r²SCAN run on Al3Ga2InP6 (P-4m2, #115), neutral Ga-on-Al antisite defect (site 1 of 2), 24-atom cell finished: mean outward shift of the defect site's first shell of neighbours = -0.001 Å, largest shift of a host atom = 0.003 Å
r²SCAN run on Zr2HfC3 (I4/mmm, #139), P replacing C (next to 4 Hf and 2 Zr), 1 in 15 finished: density of states within about 0.4 eV of the Fermi level = 0.146 states/eV per atom
r²SCAN run on CdPd (P4/mmm, #123) finished: formation energy = -0.44 eV per atom
LDA run on B2 CuPd (Pm-3m, #221) (remark: doubtful: the average over energy may be far from the value at the Fermi level itself, and can even change the other way) finished: density of states within about 0.4 eV of the Fermi level = 1.173 states/eV per atom
HSE run on In3SbTe2 (P-3m1, #164), P replacing Te, 1 in 8 finished: substitution energy = 0.92 eV
MS-PBEl run on In6YLa5(010) slab (Immm, #71), 7.7 Å film finished: density of states within about 0.2 eV of the Fermi level = 0.847 states/eV per atom
GGA-PBEsol run on AgGe2As3 (Cc), (010) surface, 12.2 Å film (remark: doubtful: this method may have relaxed the cell to another structure than the given one) finished: work function = 4.81 eV
GGA-PBEsol run on Mg14NiSn (Amm2), neutral Mg vacancy (site 4 of 7), 32-atom cell, from the pure elements finished: formation energy = 0.75 eV
GFN1-xTB (tight binding) run on Mo3TiSe7Te (P1, #1), S replacing Se (site 3 of 7), 1 in 14 (remark: doubtful: it relaxed to a cell whose proportions differ from the given one's by over 8%) finished: density of states within about 0.4 eV of the Fermi level = 0.484 states/eV per atom
HSE03 run on Mn2CrCGe (I4/mcm), (100) surface, 5.2 Å film finished: net magnetic moment = 1.88 μB per atom
HSE run on BiPu4Sb3 (Pm-3m, #221) (remark: doubtful: it includes the strain energy of another functional's geometry) finished: energy of mixing from PuBi and PuSb in the Fm-3m structure = -178.5 meV/atom
r²SCAN run on Zn2ScLa (P4/mmm, #123), neutral Zn interstitial, 32-atom cell finished: density of states within about 0.4 eV of the Fermi level = 0.749 states/eV per atom
GGA-PBEsol run on Cu4NaSe2S2 (P3m1, #156) finished: formation energy = -0.34 eV per atom
OFR2 run on AlSr2GeAs (P21/m, #11) finished: calculated smallest direct gap = 0.610 eV
r²SCAN+SOC run on RhCuLaGe2(100) slab (I-4m2, #119), 8.4 Å film (remark: doubtful: it includes the strain energy of another functional's geometry) finished: surface energy = 1.24 J/m²
vdW-DF2 run on VHfS2Se2 (Pm, #6), freestanding sheet, 2 layers finished: calculated band gap = 0.00 eV